Calculated properties

rSCAN gives a nanosheet of SnCdSe₂ (remark: doubtful) a conduction band minimum below the vacuum level of 4.0 eV.